Mn2NiCuBiSb (space group Pmm2), 1 + 1 superlattice
functional: GGA-PBEsol
average distance d_avg from Bi to the 10 nearest atoms: 2.851 Å